DFT results

β-Ga2O3 (C2/m) with Ta on 8.33% of the Ga sites (3.2×10²¹ cm⁻³), periodic array of neutral dopants, site beside 6 O, at the undoped r2SCAN lattice, site symmetry m, no spin-orbit coupling | TASK on r²SCAN geometries (remark: not checked against measurements; dopant states pin the Fermi level, so the carrier count is an estimate) | Fermi energy measured from the bottom of the conduction band for rigid filling of the undoped host bands with as many electrons: 1.135 eV | DOS at the Fermi level in the rigid-band approximation (undoped host, same electron density): 2.1e+21 per eV per cm³
SiC (polytype 4H, P63mc) with 7.6×10²⁰ cm⁻³ of Bi impurities at 1.56% occupancy of the C sublattice, neutral dopant in a periodic supercell, hexagonal site with 4 Si neighbors, undoped r2SCAN lattice parameters, 3m site symmetry, without SOC | r2SCAN meta-GGA (remark: not checked against measurements; another form is close in energy, and other methods may prefer it; the Fermi level is uncertain) | ε$_F$ − ε$_c$: 0.294 eV
In$_2$O$_3$ in the Ia-3 structure with 2.08% substitution of O by I (9.5×10²⁰ cm⁻³), periodically repeated neutral dopants, lattice constants fixed at the undoped r2SCAN values, no SOC | LAK on r²SCAN geometries (remark: not checked against measurements) | Fermi energy measured from the bottom of the conduction band for rigid filling of the undoped host bands with as many electrons: 1.172 eV | DOS at the Fermi level in the rigid-band approximation (undoped host, same electron density): 1.6e+21 per eV per cm³
InGaZnO4 (R3m) with Hf on 4% of the Zn sites (4.9×10²⁰ cm⁻³), crystal with Ga and Zn in separate layers, periodic array of neutral dopants, at the undoped r2SCAN lattice, no spin-orbit coupling | TASK on r²SCAN geometries (remark: not checked against measurements) | penetration of the Fermi level into the conduction band of the impurity-free host with as many electrons in a uniform positive background: 1.061 eV